{"compound": "Sc4As3Te", "space_group": "P63/mmc", "system": "(10-10) surface, ending in Sc2As2Te over Sc4As2", "method": "r²SCAN", "outward displacement of the outermost Sc atoms relative to the slab centre [Å]": -0.52, "outward displacement of the outermost As atoms relative to the slab centre [Å]": 0.12, "outward displacement of the outermost Te atoms relative to the slab centre [Å]": -0.06}